When solute Os atoms in zirconium boride in P6/mmm, #191 (element-rich limits at μi = μi(pure element) or where a vacancy formation energy reaches zero, other compounds neglected) is calculated with RPBE on r2SCAN geometries (remark: not checked against measurements; may not be converged with the cell's size; this route is in doubt), the equilibrium activation energy for diffusion by the interstitial mechanism, relative to its most stable site (Zr-rich limit) is 7.47 eV and the equilibrium activation energy for diffusion by the interstitial mechanism, relative to its most stable site (B-rich limit) is 10.26 eV.
When the etch step (*Ge)2GeH2 + H(g) → (*Ge)GeH3 + *Ge• (H• breaking the Ge-Ge back bond; once the site has reacted with 1 H2) on germanium (100) surface in the 2×1 reconstruction with one hydrogen atom at each end of every dimer (computational cell spanning 1.28 nm² in the surface plane) is calculated with HSE06-D3(BJ)//r2SCAN+rVV10 (remark: not checked against measurements), the reaction energy from separated reactants to product is -1.00 eV.
When Cu in an interstitial position in monoclinic hafnium(IV) oxide in P21/c, #14 (q = +1, defect density 1×10²⁰ cm⁻³, without phonon-carrier scattering, orientational average) is calculated with HSE06 (partly with r2SCAN force constants) + T-matrix and Boltzmann transport (remark: the same calculation in r2SCAN missed its lab check on dopants that give free carriers; the defect's scattering is probably a little low; the host's anharmonic force constants fit less well than usual; rough, as an atom is too loosely held to be harmonic), the drop in κ_lat at T = 300 K is 14 % and the increase in inverse thermal conductivity at 300 K is 13 m K/kW.
We ran r2SCAN+rVV10//rev-vdW-DF2 on SiH3SiH2SiH2 adsorbed on Ni-terminated δ-Ni2Si(100) (axes b < a < c) precovered with 22.9 Ni per nm² (1.05 nm² of surface per periodic cell) (remark: the same calculation in rev-vdW-DF2 missed its lab check on clean surfaces; may include the slab's own magnetism; an adsorbate has partly split) and found that its adsorption energy penalty vs. the clean surface (positive = weaker binding) is 1.31 eV.
When B in an interstitial position in α-quartz silicon(IV) oxide in P3221, #154 (μ_tot(q = +1) = 0 μB, μ_tot(q = 0) = 1 μB, q = +1 in a metastable atomic configuration) is calculated with DFT (r2SCAN) (remark: one charge is never the lowest (negative U); such energies were too low in their lab check), the vertical emission energy for recombination of a conduction band electron with the defect in charge state +1 is 1.18 eV, the vertical optical transition energy for electron ionization at q = 0 is 4.37 eV, the vertical emission energy for radiative hole capture at charge state 0 is 2.23 eV and the vertical absorption energy for exciting a valence band electron to the defect at charge +1 is 5.43 eV.
We ran LAK on r2SCAN geometries on an O atom (neighbours Ga at 1.81 Å (which has 4 O), In at 2.08 Å (5 O), In at 2.26 Å (5 O); 2.54 Å from the defect) at an O vacancy (charge 0; the missing O was bonded to 2 In and 1 Ga; nearest metals Ga at 1.5 Å, In at 1.8 Å, In at 2.3 Å, Ga at 3.4 Å and Ga at 3.4 Å) in amorphous In-Ga oxide (In:Ga = 1:2) (remark: such values missed their lab check; a learned potential made the glass) and found that its ¹⁷O quadrupolar coupling constant C_Q is 5.84 MHz and its asymmetry ηQ of the quadrupole coupling tensor is 0.36.
When a Ti-on-Ta substitution in Ta5N6 in P63/mcm, #193 (lowest-energy inequivalent site) is calculated with DFT (r2SCAN) (remark: not checked against measurements; the ideal crystal is unstable in this method), the defect formation energy of dissolved Ti, chemical potentials fixed by bulk Ti and bulk Ta is -1.90 eV.
We ran hybrid DFT (HSE06) on interstitial Ag in ferroelectric LiTaO3 in R3c (remark: a lower state may be missing; a less sure level; less sure for a partly filled d or f shell; a charge may not be stable; the host's gap is unsure; the guest may have taken a host atom's site; this method missed its lab check) and found that its (4+/3+) transition level above the valence band is 0.84 eV, its (4+/3+) transition level below the conduction band is 4.59 eV, its (3+/2+) triple donor level above the valence band is 1.43 eV, its (3+/2+) triple donor level below the conduction band is 4.00 eV, its (2+/1+) double donor level above the valence band is 1.60 eV and its (2+/1+) double donor level below the conduction band is 3.82 eV.
When a N-on-O substitution in tetragonal rutile tin(IV) oxide (total magnetization (μB): 1 for q = 0, 0 for q = -1) is calculated with DD-r2SCAN (remark: such values missed their lab check), the vertical optical transition energy for electron ionization at q = -1 is 1.85 eV and the vertical emission energy for radiative hole capture at charge state -1 is 2.14 eV.
We ran DFT (r2SCAN) on an O atom (bonded to 3 In and 1 Ga; to 4 In without the defect; 3.84 Å from the defect) at an O vacancy with one H 2.5 Å away (charge -1; as H on metal; the missing O was bonded to 4 In; the metals nearest to the vacant site are In at 1.9 Å, In at 2.0 Å, In at 2.5 Å, In at 2.7 Å and Ga at 3.6 Å) in amorphous InGaZnO4 with a low mass density of 5.53 g cm⁻³ (remark: such values missed their lab check; a learned potential made the glass; metals trap two of the electrons, and in HSE06 such forms are almost never as stable as charge +1; includes a lasting rearrangement of the glass) and found that its ¹⁷O quadrupolar coupling constant C_Q is 2.20 MHz and its asymmetry ηQ of the quadrupole coupling tensor is 0.53.
We ran LAK on r2SCAN geometries on an O atom (bonded to 2 In and 2 Zn; 3.11 Å from the defect) at an O vacancy (charge +2; the missing O was bonded to 2 In and 1 Zn; nearest metals In at 2.1 Å, Zn at 2.2 Å, In at 2.3 Å, Zn at 2.6 Å and Zn at 3.2 Å) in amorphous indium zinc oxide with an atomic In:Zn ratio of 1:2 (remark: such values missed their lab check; a learned potential made the glass) and found that its ¹⁷O quadrupolar coupling constant C_Q is -2.95 MHz.
When a surface Si atom (bonded to 3 Si, and to F of the adsorbate; 2.0 Å below the adsorbate-free surface's top heavy atom) beside reacted XeF2 (split into Xe (with no bond to the surface), CH3F (with CH3 from the slab, with no bond to the surface) and F (on Si)) on silicon (111) surface with one CH3 bonded to every outermost atom (adsorption density 0.87 nm⁻²) is calculated with r2SCAN on r2SCAN+rVV10 geometries (remark: other products may be lower), the ground-state q_Bader(Si) is 0.58 e and the Bader charge on Si in the core-hole state, including the charge of the hole is -0.36 e.
When the gas-phase dissociative electron attachment e⁻ + Cr(CO)4(NMe3) → Cr(CO)4⁻ + NMe3 is calculated with ωB97M-V//ωB97X-D3(BJ) (remark: not checked against measurements), the reaction threshold energy from thermochemistry at 0 K is -0.09 eV.
When the reaction Si2H6* → SiH3SiH2* + H* on Rh(111) precovered with 1.3 hfac per nm² (1.57 nm² cell, hfac: hexafluoroacetylacetonate) is calculated with rev-vdW-DF2 (remark: this method missed its lab check on clean surfaces' barriers; no saddle was found on the path; further bonds break past the saddle), the ΔE from the separately adsorbed products to the top of the proposed path is 3.05 eV and the peak energy of the proposed reaction pathway with respect to the gaseous reactant is -0.20 eV.
When a free-standing 1.28 nm thick (0001) film of WC in P-6m2 (9 atomic layers, both faces W-terminated, with 6.8 H atoms/nm² adsorbed in an ordered layer on the top face, 300 K, current along [1-100]) is calculated with RPBE on rescaled r2SCAN geometries (remark: not checked against measurements), the ballistic electrical conductance per unit transverse length is 6.75 G₀/nm, the ballistic conductance per unit area is 0.407 ×10¹⁵ S/m², the ballistic conductance per unit area relative to bulk is 1.48, the σ/σ_bulk (same constant τ) is 1.25 and the ballistic conductance normalized to the clean-film value in the same crystallographic direction is 1.01.
When a free-standing (100) film of 6 cation layers cut from polar orthorhombic (Pca21) HfO2 (polar axis c, 1×2 cell, bare, doped with 1 Zr for Hf per 51 Å² cell, dopants in the second cation layer) is calculated with r2SCAN+rVV10 (remark: not checked against measurements; the k-mesh can miss a band edge), the depth of the valence band maximum below the vacuum level of the face near the dopants is 7.63 eV, the VBM depth below the far-side vacuum level is 7.67 eV, the χ (dopant-side surface) is 3.37 eV, the electron affinity (E_vac − EC), far face is 3.40 eV and the theoretical electronic band gap (counting any surface states) is 4.27 eV.